At the SevenNet-0 (machine-learned potential) level, trigonal C4Hf2SiZr (space group P3m1, #156) (P3m1 atomic arrangement with 30% mixed pairs) shows a ΔE relative to the P3m1 ordered structure (20% unlike pairs) of 3.933 meV atom⁻¹.